Crystal; Space group; System; Functional; Remark; Result
gas-phase dissociation AsMe2(NHtBu) → AsMe(NHtBu) + CH3; -; -; r²SCAN-D4//ωB97X-D3(BJ); not checked against measurements; bond dissociation energy at 0 K 2.35 eV
a-In–Ga–Zn–O with cation ratio In:Ga:Zn = 2:1:2; -; "Zn atom (neighbours O at 1.89, 2.04 and 2.08 Å; H at 1.64 Å; nearest metal In at 2.79 Å; 1.64 Å from the defect) at interstitial H (charge -1; as H on metal; nearest metals Zn at 1.6 Å, In at 2.1 Å, In at 2.6 Å, In at 3.0 Å and In at 3.4 Å)"; r²SCAN; "not checked against measurements; a learned potential made the glass; usually not the lowest form at this charge; without the cell's charged background, about 0.2 eV higher per unit of positive charge; with the core hole its sign may differ"; "initial-state Zn 1s binding-energy shift (relative to its element's mean in the defect-free film) 0.28 eV; initial-state Zn 1s binding-energy shift (relative to the same atom without the defect) -0.08 eV"
further O atom added to Rh(211) with an existing O coverage of 5.6 atoms nm⁻²; -; periodic surface cell of 1.78 square nanometres; rev-vdW-DF2; the layer rearranges into a higher form than its reference, and a lower one may exist; "net Bader charge on the adsorbate -0.75 e; work function change on adsorption 0.04 eV; highest harmonic wavenumber of the adsorbate 480 cm-1"
rutile SnO2; P42/mnm; N on O's site next to N on O's site, charge -1, spin 1/2, about Cs symmetry, nucleus: Sn with 1 N at 2.02 Å and 5 O at 2.08 to 2.10 Å, 4.18 Å from the atom with the most spin, mean of 2 alike; DD-PBE0 on HSE06 geometries; the isotropic part lacks core polarization; "isotropic ¹¹⁹Sn hyperfine coupling a 30.8 MHz; axial ¹¹⁹Sn hyperfine coupling b (A∥ = a + 2b) 0.58 MHz"
α-cristobalite SiO2(101) with a surface Si-CH3 density of 4.9 nm⁻²; -; etch step (*O)3Si(CH3) + HF(g) + HF(g) → (*O)2SiF(CH3) + *OH + HF(g) (HF breaking the Si-O back bond, with a second HF as the proton's relay), lateral cell size: 1.63 nm²; r²SCAN+rVV10; the saddle covers only a later part of the step; "Si-F distance at the transition state (a bond that the reaction forms) 1.67 Å; F-H distance at the transition state (a bond that the reaction forms) 0.95 Å; O-H distance at the transition state (a bond that the reaction forms) 0.97 Å; F-H distance at the transition state (a bond that the reaction breaks, shorter of two) 1.59 Å; F-H distance at the transition state (a bond that the reaction breaks, longer of two) 1.83 Å; Si-O distance at the transition state (a bond that the reaction breaks) 2.39 Å"
Mg in place of one Mo atom 2.4 Å below the Si-terminated hexagonal MoSi2(10-11) surface; -; -; r²SCAN+rVV10 on rescaled rev-vdW-DF2 geometries; "the same calculation in rev-vdW-DF2 missed its lab check on pure metals; metastable, as a structure with a displaced host atom lies lower"; "substitution energy (Mg taken from solid Mg, Mo returned to solid Mo) 2.56 eV; segregation energy (from the like site 4.6 Å deep, negative if this site is favored) -0.26 eV"
a-In–Ga–Zn–O with cation ratio In:Ga:Zn = 1:3:6; -; "Ga atom (bonded to 4 O; 2.81 Å from the defect) at an O vacancy holding one H (charge -1; as H on metal; the missing O was bonded to 1 Ga and 3 Zn; nearest metals Zn at 1.5 Å, Ga at 1.7 Å, Zn at 2.0 Å, Zn at 2.3 Å and Ga at 3.5 Å)"; LAK on r²SCAN geometries; "such values missed their lab check; a learned potential made the glass; metals trap two of the electrons, and in HSE06 such forms are almost never as stable as charge +1"; quadrupole coupling C_Q of ⁷¹Ga 13.2 MHz
third transition state in the aqueous cleavage of the Si-Si bond of SiF3-Si(SiH3)2GeH3 (a cluster model of SiGe) by F⁻; -; "3 further explicit waters, etchant at 1 mol/L, associative path; at this point: Si-Si breaks"; ωB97M-V/SMD//B3LYP-D4; the vibrations don't confirm a saddle; "Si-Si Wiberg bond order (bond to the leaving group) 0.06; intrinsic atomic orbital charge on the central Si 2.05 e; intrinsic atomic orbital charge on the leaving Si -0.48 e"